## AlZn₂Mg [#123]
r2SCAN results
optical absorption per unit volume of a small spherical particle in water between 400 and 700 nm: 5.1 μm²/μm³
optical absorption per unit volume of a small spherical particle in water between 700 and 1350 nm: 1.5 μm²/μm³

## Al₅GaZn₂ [#63]
r2SCAN results
optical absorption per unit volume of a small spherical particle in water between 400 and 700 nm: 5.0 μm²/μm³
optical absorption per unit volume of a small spherical particle in water between 700 and 1350 nm: 1.6 μm²/μm³

## Rh₃La₂Ge [#166]
r2SCAN results
optical absorption per unit volume of a small spherical particle in water between 400 and 700 nm: 14 μm²/μm³
optical absorption per unit volume of a small spherical particle in water between 700 and 1350 nm: 4.7 μm²/μm³

## NaIr4P12 [Im-3]
r2SCAN results
optical absorption per unit volume of a small spherical particle in water between 400 and 700 nm: 2.0 μm²/μm³
optical absorption per unit volume of a small spherical particle in water between 700 and 1350 nm: 1.9 μm²/μm³

## GaPt₃Y₄ [#25]
r2SCAN results
optical absorption per unit volume of a small spherical particle in water between 400 and 700 nm: 20 μm²/μm³
optical absorption per unit volume of a small spherical particle in water between 700 and 1350 nm: 6.0 μm²/μm³

## La4SeS3 [Pm-3m]
r2SCAN+rVV10 results
optical absorption per unit volume of a small spherical particle in water between 400 and 700 nm: 45 μm²/μm³
optical absorption per unit volume of a small spherical particle in water between 700 and 1350 nm: 12 μm²/μm³

## Ga₂Pt₅La [#71]
r2SCAN results
optical absorption per unit volume of a small spherical particle in water between 400 and 700 nm: 14 μm²/μm³
optical absorption per unit volume of a small spherical particle in water between 700 and 1350 nm: 4.5 μm²/μm³

## ZnMg₃Y₄ [#123]
r2SCAN results
optical absorption per unit volume of a small spherical particle in water between 400 and 700 nm: 20 μm²/μm³
optical absorption per unit volume of a small spherical particle in water between 700 and 1350 nm: 6.5 μm²/μm³